Calculated properties

## layered hexagonal (held flat) GaN with Zn on 8.33% of the cation sites and Hf on 8.33% of the cation sites, clamped to the wurtzite phase's (0001) plane at -2% biaxial strain, one quasi-random Ga40Zn4Hf4N48 cell
HSE06 on r2SCAN+rVV10 geometries results
remark: not checked against measurements
top of the valence band relative to that in the wurtzite film after aligning at the anion sites: 0.07 eV
anion-aligned CBM shift from the wurtzite film: -0.06 eV

## 4H-carborundum, P$_\text{C}$–As$_\text{Si}$, at the hexagonal C site and the quasi-cubic Si site, total magnetic moment 0 μB (charge +2) and 1 μB (charge +1), metastable state of charge +2
HSE06 + one-dimensional multiphonon theory results
remark: the same atoms are lower as another defect; one charge is never the lowest (negative U); the pair isn't bound at some charges; from an extrapolated curve; near or past the s-wave limit, so it only shows fast capture; such values missed their lab check badly, and real capture can be far faster
direct multiphonon-emission cross section for conduction-band electron capture at 300 K, q = +2: 9.7e-13 cm²
direct multiphonon-emission cross section for conduction-band electron capture at 150 K, q = +2: 2e-12 cm²
direct multiphonon-emission cross section for conduction-band electron capture at 450 K, q = +2: 6.1e-13 cm²
electron capture coefficient C$_{n}$ at 300 K by direct multiphonon capture, initial charge state +2: 1.9e-05 cm³/s
activation energy of the electron capture cross-section near 300 K, charge state +2: -0.03 eV

## porous organosilicate glass (SiCOH) with two methyl groups to three Si (modelled as Si27C18O45H54), reaction Si-CH3 + CH3OH → Si-OCH3 + CH4 of one molecule with one Si-CH3 bond, at one 1.83 Å bond picked as typical, with the attacked Si bonded to 3 O and 1 C, and the leaving C to 3 H and 1 Si at angles of 110°, 110° and 112° to the bond, with the molecule beside it, before it reacts
r2SCAN+rVV10 results
remark: the glass is a bond-switching model
internuclear distance r between the attacked silicon and the leaving carbon: 1.83 angstrom
Si–O distance (attacked atom to the molecule's O): 7.47 angstrom
O–H distance (O from the molecule, H the transferred atom): 0.97 angstrom
C···H distance (leaving atom to transferred atom): 6.65 angstrom

## reaction Ni(EtCp)2(g) + SiH4(g) → NiSi(s) + EtCpH(g) + cyclo[C(CHCH3)CHCHCHCH](g) + 2 H2(g), EtCpH: 1-ethylcyclopentadiene
RPBE//rev-vdW-DF2 results
remark: this method missed its lab check, putting depositions too far uphill
ΔE$_{rxn}$ (electronic): -0.96 eV
Gibbs free energy change at 200 °C for gaseous reactants and products each at 1 bar: -2.32 eV
Gibbs free energy change at 300 °C for gaseous reactants and products each at 1 bar: -2.57 eV
Gibbs free energy change at 400 °C for gaseous reactants and products each at 1 bar: -2.83 eV

## Ge on Si's site with added H near the interface of nitrided SiO2 on the polar faces of 4H-SiC, 3.2 Å into the 4H-SiC from interface 1 (4H-SiC Si face (0001), SiO$_{2}$ nitrided)
HISS results
remark: one site in one model; shallow levels aren't counted
equilibrium defect charge at E$_{F}$ − E$_{V}$ = 0, referenced to the 4H-SiC valence band: 1 e
most stable charge state when E$_{F}$ lies at the CBM of 4H-SiC: -1 e

## HfO2 in Pca21, Sr on Hf's site next to Ta on Hf's site, charge -2, spin 1/2, about C1 symmetry, nucleus: Hf with 7 O at 2.04 to 2.26 Å, 3.46 Å from the atom with the most spin
HSE06 results
remark: hardly checked against measurements for such a metal; the electron may be partly the host's own; the isotropic part lacks core polarization
A$_{iso}$(¹⁷⁷Hf): 10.4 MHz
axial part (A∥ − A$_{iso}$)/2 of the ¹⁷⁷Hf hyperfine tensor: 0.36 MHz

## Ga7AlAs8 in F-43m, Ba on Al's site, an ordered alloy
HSE06 results
remark: not checked against measurements
emission bandwidth at 300 K for electron capture by a center of charge 0: 0.33 eV

## gaseous Me2CO, name: acetone
G0W0@ωB97X-D3(BJ)//ωB97X-D3(BJ) results
remark: not checked against measurements
binding energy of the occupied level numbered 10 from the HOMO, degenerate sets counted once: 23.4 eV
binding energy of the occupied level numbered 11 from the HOMO, degenerate sets counted once: 24.9 eV
binding energy of the occupied level numbered 12 from the HOMO, degenerate sets counted once: 32.1 eV

## dried amorphous SiO$_{2}$ substrate with exposed, strained silicon sites and 1.4 × 10¹⁴ free OH groups per cm², C atom (bonded to H, 2 C and Co; one of 5 alike) of intact adsorbed CoCp(CO)2, adsorbed at an areal density of 0.69/nm²
r2SCAN ΔSCF on r2SCAN+rVV10 geometries results
remark: not checked against measurements; one small patch, and a learned potential made the glass; the surface is metastable, as it has a lower form; at best metastable, as a reacted form is lower
core-level C 1s binding-energy shift (relative to C bonded to H, 2 C and Co in gaseous CoCp(CO)2): 0.84 eV
initial-state part of the C 1s shift (relative to C bonded to H, 2 C and Co in gaseous CoCp(CO)2): 1.59 eV
final-state (screening) part of the C 1s shift (relative to C bonded to H, 2 C and Co in gaseous CoCp(CO)2): -0.75 eV

## low-density a-InGaZnO$_{4}$ (ρ = 5.53 g/cm³), O atom (neighbours In at 2.05 Å (which has 5 O), In at 2.08 Å (5 O), In at 2.13 Å (6 O); 2.53 Å from the defect) at an O vacancy with one H 2.7 Å away (charge -1; as H on metal; the missing O was bonded to 1 Ga and 2 Zn; the metals nearest to the vacant site are Ga at 1.4 Å, Zn at 1.8 Å, Ga at 2.9 Å, Zn at 3.4 Å and Ga at 3.7 Å)
r2SCAN ΔSCF results
remark: not checked against measurements; a learned potential made the glass; metals trap two of the electrons, and in HSE06 such forms are almost never as stable as charge +1; without the cell's charged background, about 0.2 eV higher per unit of positive charge
O 1s binding energy relative to the average for oxygen in the defect-free film: -0.49 eV

## amorphous oxide of In and Ga in the atomic ratio 3:1, In atom (with a share of the trapped electrons; neighbours O at 2.06, 2.09, 2.11 and 2.25 Å; nearest metal In at 2.85 Å; 6.52 Å from the defect) at interstitial H (charge -1; as a hydroxyl; nearest metals In at 2.5 Å, In at 2.5 Å, In at 2.6 Å, In at 2.8 Å and In at 3.2 Å)
r2SCAN results
remark: a learned potential made the glass; metals trap two of the electrons, and in HSE06 such forms are almost never as stable as charge +1; includes a lasting rearrangement of the glass
excess s-electron population in the atomic sphere over that of the same atom in the absence of the defect: 0.06

## elementary step *SiHI$_{2}$ → *SiHI + *I over Sc/Si-terminated ScSi(010) (lattice parameters ordered c < a < b)
harmonic transition-state theory on RPBE//rev-vdW-DF2 results
remark: the saddle has no imaginary mode on a rigid slab; a reactant or product has no intact minimum; further bonds break past the saddle
200 °C forward rate constant, log10(k/s⁻¹): 12.1
300 °C forward rate constant, log10(k/s⁻¹): 12.2
400 °C forward rate constant, log10(k/s⁻¹): 12.2

## P63mc GaN containing 2.7×10²¹ cm⁻³ of Y_Ga substitutional defects (6.25% of Ga sites), periodic neutral impurities, r2SCAN lattice of the undoped host, spin-orbit coupling neglected
HSE06 on r2SCAN geometries results
remark: this method missed its lab check
theoretical shift in bandgap energy from the undoped to the doped crystal (host-like band edges): 0.141 eV

## Ni2Si in Pnma, added Mg atom, having taken the site of one Ni, which it pushed off
r2SCAN results
Bader charge on Mg: 1.63 e
atomic magnetic moment of magnesium: 0 μ_B
relaxation volume: 25.0 Å³
nearest Mg–Si separation: 2.55 angstrom
nearest Mg–Ni separation: 2.59 angstrom

## polar o-phase (Pca21) ZrO$_{2}$ (101) film with 8 layers of metal ions and vacuum on both sides, polar axis along c, each face with 1 extra O in peroxide form per 37 Å² surface cell
PBEsol on r2SCAN+rVV10 geometries results
remark: not checked against measurements; includes the effect of the field from its faces' net charge; the bare film is only metastable; it may have no barrier to the lower form; only metastable
reaction energy per O added to the bare film as a peroxide from O$_{2}$ (negative if favourable): -0.059 eV

## wurtzite ZnO in P63mc, As on O's site, net spin 1 μB at charge +2 and 2 μB at charge +1, in a metastable form at charge +2
HISS + one-dimensional multiphonon theory with HSE06 coupling results
remark: one charge is never the lowest (negative U); a lower electronic state was found; such values missed their lab check badly, and real capture can be far faster
direct non-radiative multiphonon capture cross-section for holes at 300 K, defect initially in charge state +1: 6.2e-18 cm²